## RhAsS (space group P2<sub>1</sub>3)
r²SCAN results
phonon contribution to the Helmholtz free energy (T = 50 K): 46 meV/atom
phonon contribution to the Helmholtz free energy (T = 100 K): 45 meV/atom
phonon contribution to the Helmholtz free energy (T = 200 K): 34 meV/atom
phonon contribution to the Helmholtz free energy (T = 298 K): 14 meV/atom
phonon contribution to the Helmholtz free energy (T = 600 K): -88 meV/atom
phonon contribution to the Helmholtz free energy (T = 1000 K): -281 meV/atom

## Hf<sub>3</sub>Ni<sub>4</sub>Sb<sub>2</sub>As<sub>2</sub> (space group I-42m)
r²SCAN results
phonon contribution to the Helmholtz free energy (T = 50 K): 31 meV/atom
phonon contribution to the Helmholtz free energy (T = 100 K): 28 meV/atom
phonon contribution to the Helmholtz free energy (T = 200 K): 10 meV/atom
phonon contribution to the Helmholtz free energy (T = 298 K): -19 meV/atom
phonon contribution to the Helmholtz free energy (T = 600 K): -150 meV/atom
phonon contribution to the Helmholtz free energy (T = 1000 K): -384 meV/atom

## La<sub>2</sub>NiMnO<sub>6</sub> (lanthanum nickel manganite) (space group P2<sub>1</sub>/c)
r2SCAN+U results
phonon contribution to the Helmholtz free energy (T = 50 K): 60 meV/atom
phonon contribution to the Helmholtz free energy (T = 100 K): 59 meV/atom
phonon contribution to the Helmholtz free energy (T = 200 K): 49 meV/atom
phonon contribution to the Helmholtz free energy (T = 298 K): 31 meV/atom
phonon contribution to the Helmholtz free energy (T = 600 K): -60 meV/atom
phonon contribution to the Helmholtz free energy (T = 1000 K): -237 meV/atom

## BiGaO<sub>3</sub> (space group Pmc2<sub>1</sub>)
r²SCAN results
phonon contribution to the Helmholtz free energy (T = 50 K): 59 meV/atom
phonon contribution to the Helmholtz free energy (T = 100 K): 56 meV/atom
phonon contribution to the Helmholtz free energy (T = 200 K): 45 meV/atom
phonon contribution to the Helmholtz free energy (T = 298 K): 25 meV/atom
phonon contribution to the Helmholtz free energy (T = 600 K): -73 meV/atom
phonon contribution to the Helmholtz free energy (T = 1000 K): -259 meV/atom

## D023 Pd<sub>3</sub>In
r²SCAN results
phonon contribution to the Helmholtz free energy (T = 50 K): 23 meV/atom
phonon contribution to the Helmholtz free energy (T = 100 K): 19 meV/atom
phonon contribution to the Helmholtz free energy (T = 200 K): -5 meV/atom
phonon contribution to the Helmholtz free energy (T = 298 K): -39 meV/atom
phonon contribution to the Helmholtz free energy (T = 600 K): -190 meV/atom
phonon contribution to the Helmholtz free energy (T = 1000 K): -449 meV/atom

## Na3Li3Sc2F12 (space group Ia-3d)
r²SCAN results
phonon contribution to the Helmholtz free energy (T = 50 K): 53 meV/atom
phonon contribution to the Helmholtz free energy (T = 100 K): 51 meV/atom
phonon contribution to the Helmholtz free energy (T = 200 K): 39 meV/atom
phonon contribution to the Helmholtz free energy (T = 298 K): 19 meV/atom
phonon contribution to the Helmholtz free energy (T = 600 K): -82 meV/atom
phonon contribution to the Helmholtz free energy (T = 1000 K): -273 meV/atom

## AgCuIn<sub>2</sub>S<sub>4</sub> (space group I-42m)
r²SCAN results
phonon contribution to the Helmholtz free energy (T = 50 K): 32 meV/atom
phonon contribution to the Helmholtz free energy (T = 100 K): 27 meV/atom
phonon contribution to the Helmholtz free energy (T = 200 K): 6 meV/atom
phonon contribution to the Helmholtz free energy (T = 298 K): -26 meV/atom
phonon contribution to the Helmholtz free energy (T = 600 K): -165 meV/atom
phonon contribution to the Helmholtz free energy (T = 1000 K): -409 meV/atom

## MgNiSiO<sub>4</sub> olivine
r2SCAN+U results
phonon contribution to the Helmholtz free energy (T = 50 K): 84 meV/atom
phonon contribution to the Helmholtz free energy (T = 100 K): 83 meV/atom
phonon contribution to the Helmholtz free energy (T = 200 K): 78 meV/atom
phonon contribution to the Helmholtz free energy (T = 298 K): 66 meV/atom
phonon contribution to the Helmholtz free energy (T = 600 K): -3 meV/atom
phonon contribution to the Helmholtz free energy (T = 1000 K): -147 meV/atom